DFT results

- CrSr3S5 in P6_3/mcm: DFT (r2SCAN) mass density 3.97 g/cc, decomposition energy (negative if stable) 110 meV per atom, E_coh per atom 4.44 eV per atom, total DOS at the Fermi energy 0.07 per eV per atom
- Ba2ThZrO6 in C2/m: DFT (r2SCAN) bulk elastic modulus 134 GPa
- BiCoTeO6 in P-31c: hybrid DFT (HSE06) calculated direct band gap 3.38 eV
- Y4TeS5 in C2/m: Boltzmann equation in r²SCAN ratio of coherence conductivity κ_c to total lattice thermal conductivity κ_L at 300 K (BTE with the r2SCAN functional) 3.35 %, κ_ph anisotropy (most conductive over least conductive direction) at T = 300 K in r2SCAN 3.46, lowest directional κ_L at 300 K (r2SCAN) 1.77 W/(m·K), mean relative phonon linewidth at 300 K (r2SCAN) 1.4 %, r2SCAN BTE lattice thermal conductivity at 300 K, averaged over x, y and z 3.80 W/(m·K)
- wurtzite-stannite SnCdCu2S4: r²SCAN+rVV10 lattice contribution to the thermal conductivity along a at 300 K (Boltzmann transport, r2SCAN functional) 6.19 W/(m·K), phonon thermal conductivity along b at 300 K from r²SCAN Boltzmann transport calculations 4.75 W/(m·K), r2SCAN BTE lattice thermal conductivity along c at 300 K 5.72 W/(m·K), cutoff MFP giving half of the total lattice thermal conductivity at 300 K by the BTE with the r2SCAN meta-GGA 119.0 nm, isotopically pure average lattice thermal conductivity at 300 K (r2SCAN, BTE) 5.64 W/(m·K), four-phonon contribution to the total scattering rate of heat-carrying phonons at 300 K (BTE, r2SCAN) 23.2 %
- Zn2CdMgS4 in I-42m, temperature: 500: DFT (r2SCAN) phonon thermal conductivity κ_ph in the direction where it is highest, from the Boltzmann equation with r2SCAN at 500 K 6.21 W/(m·K), isotopically pure average lattice thermal conductivity at 500 K (r2SCAN, BTE) 6.10 W/(m·K), four-phonon contribution to the total scattering rate of heat-carrying phonons at 500 K (BTE, r2SCAN) 19.9 %, cutoff MFP giving half of the total lattice thermal conductivity at 500 K by the BTE with the r2SCAN meta-GGA 111.3 nm, lattice contribution to the thermal conductivity along a at 500 K (Boltzmann transport, r2SCAN functional) 6.21 W/(m·K), phonon thermal conductivity along b at 500 K from r²SCAN Boltzmann transport calculations 6.21 W/(m·K)
- Co4MnTa in F-43m, (210)-oriented surface: DFT (r2SCAN) work function φ 4.2 eV
- ZnHf3N in Cmcm: the Boltzmann equation for a metal (r²SCAN, scaled by Ziman's formula, with PBEsol's spin-orbit correction) ρ_ph(77 K) from Ziman's formula (r2SCAN, with any SOC correction) 7.66 μΩ cm
- LiMgAlH6 in P321: r²SCAN+rVV10 calculated band gap 4.0 eV
- HfZr3C4 in Pm-3m: the Boltzmann equation for a metal (r²SCAN, scaled by Ziman's formula, with PBEsol's spin-orbit correction) ρ_ph(77 K) from Ziman's formula (r2SCAN, with any SOC correction) 0.92 μΩ cm
- MoIn2O6 in P321, (11-21)-oriented surface: r²SCAN+rVV10 surface formation energy 1.1 J/m²
- Cu2La2O5 in Pbam: r²SCAN+U net magnetic moment μ 0.0 Bohr magnetons per atom
- La2SeS2 in P-3m1: HSE06+D3 net magnetic moment μ 0.0 Bohr magnetons per atom
- VTmO4 in I4_1/amd: DFT-PBEsol E_f -3.1 eV per atom
- Ni2Ti in Fd-3m: DFT (r2SCAN) E_f -0.3 eV per atom
- Sb2TeCl in R-3m: r²SCAN+rVV10 shear modulus G 13 GPa, modulus of elasticity 33 GPa
- NiNbAs2 in Pnma, (103)-oriented surface, ISPIN = 1: DFT (r2SCAN) work function φ 4.8 eV
- Mo2VO6 in P4_2/mnm: hybrid DFT (HSE06) E_f -2.1 eV per atom
- Mn3Ta2O8 in I41/a, (211) surface: r²SCAN+U surface formation energy 1.0 J/m²
- InAgGeS4 in I-4: hybrid DFT (HSE06) calculated band gap 2.6 eV
- GaCr2C MAX phase in P6_3/mmc, (10-12)-oriented surface: DFT-PBEsol work function φ 4.2 eV
- LiAlTe2 in I-42d: G0W0 with spin-orbit coupling calculated band gap 3.5 eV
- Ge8Se7S in P-1: perturbation theory (r²SCAN) high-frequency dielectric constant used as input to AMSET 12.4
- Ti3Ge in I-4: DFT (r2SCAN) mean imaginary relative permittivity ε″ due to interband transitions in the 800–2500 nm range 38.3, spectrally averaged (700–1350 nm) volume-normalised absorption of a small nanosphere in water 4.9 μm² per μm³, spectrally averaged (400–700 nm) volume-normalised absorption of a small nanosphere in water 14.8 μm² per μm³